Calculated properties

alpha-quartz GeO2, substitutional Mg on the Ge site, in its lowest form at each charge / DD-r2SCAN (remark: a doubtful state; not checked against measurements) / ε(0/-1) − Ev 3.34 eV / pressure coefficient of ε(0/-1) − EV 101 meV/GPa / shift per unit pressure of the (0/-1) trap depth measured from the conduction band edge, EC − ET -53 meV/GPa
rutile SnO2 [P42/mnm], complex formed by substitutional In on the Sn site and substitutional In on the Sn site, in its lowest form at each charge / DD-r2SCAN (remark: not checked against measurements) / ε(0/-1) − Ev 1.25 eV / pressure coefficient of ε(0/-1) − EV -4 meV/GPa / shift per unit pressure of the (0/-1) trap depth measured from the conduction band edge, EC − ET 58 meV/GPa
AlN, substitutional Ti on the Al site, net spin 1 μB at charge 0 and 2 μB at charge -1 / DFT (r2SCAN) (remark: this method missed its lab check) / ε(0/-1) − Ev 4.38 eV / Ec − ε(0/-1) 0.52 eV
Te_Se adjacent to V_Se in the same Se plane, free-standing 2H-WSe2 single layer / r2SCAN+rVV10 (remark: such values missed their lab check) / ε(0/-1) − Ev 1.50 eV / Ec − ε(0/-1) 0.20 eV / (0/-1) charge transition level relative to the vacuum level -3.85 eV
monoclinic Ga2O3, substitutional Mo on the Ga site, on the Ga site with 6 O neighbours at a mean 2.00 Å, net spin 2 μB at charge +1 and 3 μB at charge 0 / HISS (remark: this method missed its lab check) / ε(+1/0) − Ev 3.58 eV / Ec − ε(+1/0) 1.81 eV
wurtzite CdSe, substitutional Te on the Se site / DD-RSH-CAM (remark: spin-orbit coupling matters here, and is left out; a charge may not be stable) / ε(+2/0) − Ev 0.04 eV / Ec − ε(+2/0) 2.07 eV
Pb2ZrTiO6 [R3m], Cr interstitial defect / DD-RSH-CAM (remark: a lower state may be missing; less sure for a partly filled d or f shell; a charge may not be stable; an unsure finite-size correction; this method missed its lab check) / ε(+6/+4) − Ev 0.17 eV
GaN, complex formed by substitutional Fe on the Ga site and a Ga vacancy, net spin 6 μB at charge -2 and 5 μB at charge -3, in a metastable form at charge -3 / hybrid DFT (HSE06) (remark: the spin is unsure) / ε(-2/-3) − Ev 2.21 eV / Ec − ε(-2/-3) 1.00 eV
4H-SiC [P63mc], complex formed by substitutional S on the C site and a H interstitial defect, on the quasi-cubic site of C, net spin 0 μB at charge +3 and 1 μB at charge +2 / hybrid DFT (HSE06) (remark: it has rearranged away from the named sites; one charge is never the lowest (negative U); the pair isn't bound at some charges) / ε(+3/+2) − Ev 1.53 eV / Ec − ε(+3/+2) 1.61 eV
orthorhombic PbZrO3, substitutional Re on the Pb site, on the 4h site with 8 O neighbours at a mean 2.73 Å / r2SCAN with HSE06 band edges (remark: spin-orbit coupling matters here, and is left out; less sure for a partly filled d or f shell; a charge may not be stable; the host's gap is unsure) / ε(0/-1) − Ev 2.97 eV / Ec − ε(0/-1) 0.89 eV / ε(-1/-2) − Ev 3.01 eV / Ec − ε(-1/-2) 0.85 eV / ε(-2/-3) − Ev 3.04 eV / Ec − ε(-2/-3) 0.82 eV
baddeleyite-type HfO2, complex formed by substitutional N on the O site and substitutional N on the O site, on the O site with 3 Hf neighbours at a mean 2.08 Å and the O site with 3 Hf neighbours at a mean 2.08 Å, net spin 1 μB at charge +3 and 2 μB at charge +2, in a metastable form at charge +3 / hybrid DFT (HSE06) (remark: it has rearranged away from the named sites; the spin is unsure) / ε(+3/+2) − Ev 1.91 eV / Ec − ε(+3/+2) 3.81 eV
Al4Sb3As [P-43m], O interstitial defect, an ordered alloy / hybrid DFT (HSE06) (remark: a lower state may be missing; spin-orbit coupling matters here, and is left out; this method missed its lab check) / ε(0/-2) − Ev 0.56 eV / Ec − ε(0/-2) 0.87 eV
Cu2O [Pn-3m], interstitial H, net spin 0 μB at charge +1 and 1 μB at charge 0, in a metastable form at charge +1 / DFT (r2SCAN) (remark: this method missed its lab check) / ε(+1/0) − Ev 0.07 eV / Ec − ε(+1/0) 0.72 eV
Si on Ge's site in free-standing monolayer GeS (puckered) / dielectric-dependent range-separated hybrid r2SCAN (remark: such values missed their lab check) / ε(+1/0) − Ev 0.72 eV / Ec − ε(+1/0) 2.74 eV / (+1/0) charge transition level relative to the vacuum level -5.42 eV
β-Si3N4, complex formed by substitutional C on the Si site and substitutional Ge on the Si site, net spin 0 μB at charge 0 and 1 μB at charge -1, in a metastable form at charge 0 / HISS (remark: this method missed its lab check) / ε(0/-1) − Ev 4.51 eV / Ec − ε(0/-1) 2.11 eV
Ge, complex formed by a substitutional P atom and a single vacancy, net spin 1 μB at charge -2 and 0 μB at charge -3 / HISS (remark: this method missed its lab check) / ε(-2/-3) − Ev 0.82 eV / Ec − ε(-2/-3) 0.25 eV
Dy2O3 [Ia-3], substitutional Ni on the Dy site, on the 8a site with 6 O neighbours at a mean 2.28 Å / G0W0 from r2SCAN + r2SCAN relaxation energies (remark: less sure for a partly filled d or f shell; a charge may not be stable; the host's gap may be too narrow; not converged with the cell's size; not checked against measurements) / ε(+1/0) − Ev 1.81 eV
an extra Fe atom in amorphous Si3N4, mean over cells' lowest sites / DFT (r2SCAN) (remark: not checked against measurements; a learned potential made the glass; the guest binds to a flaw of the glass in some cells; charge or spin leaves the guest in some cells; an electronic state is unsure) / ε(+1/0) − Ev 1.51 eV / ε(0/-1) − Ev 2.19 eV
MgZn3Se4 [P-43m], substitutional B on the Mg site, an ordered alloy / HSE06 + a hydrogenic model with r2SCAN's band mass (remark: the host's gap may be too narrow; this method missed its lab check) / ε(+1/0) − Ev 2.61 eV / Ec − ε(+1/0) 0.03 eV
CdTe, substitutional Rh on the Cd site / DD-RSH-CAM (remark: spin-orbit coupling matters here, and is left out; may be too deep; less sure for a partly filled d or f shell) / ε(0/-1) − Ev 1.40 eV / Ec − ε(0/-1) 0.57 eV
Ga-site As in free-standing GaS single layer / dielectric-dependent range-separated hybrid r2SCAN (remark: such values missed their lab check) / ε(0/-1) − Ev 3.07 eV / Ec − ε(0/-1) 1.22 eV / (0/-1) charge transition level relative to the vacuum level -4.26 eV / ε(-1/-2) − Ev 3.71 eV / Ec − ε(-1/-2) 0.58 eV / (-1/-2) charge transition level relative to the vacuum level -3.63 eV
rhombohedral BaTiO3 [R3m], Mo interstitial defect / DD-RSH-CAM (remark: a lower state may be missing; less sure for a partly filled d or f shell; an unsure finite-size correction; a charge may not be stable; the guest may have taken a host atom's site; this method missed its lab check) / ε(+6/+5) − Ev 2.49 eV / Ec − ε(+6/+5) 2.70 eV
HfZrO4 [Pc], N on O's site next to Y on Hf's site, an ordered alloy, in its lowest form at each charge / DFT (r2SCAN) (remark: its two charges lie on unlike sites or axes; not checked against measurements) / ε(+3/+2) − Ev 0.65 eV / pressure coefficient of ε(+3/+2) − EV -16 meV/GPa / shift per unit pressure of the (+3/+2) trap depth measured from the conduction band edge, EC − ET 29 meV/GPa
ZnO, complex formed by substitutional F on the O site and substitutional Sn on the Zn site, in its lowest form at each charge / DFT (r2SCAN) (remark: the pair may not be bound; its two charges lie on unlike sites or axes; not checked against measurements) / ε(+3/+1) − Ev 0.51 eV / pressure coefficient of ε(+3/+1) − EV -37 meV/GPa / shift per unit pressure of the (+3/+1) trap depth measured from the conduction band edge, EC − ET 47 meV/GPa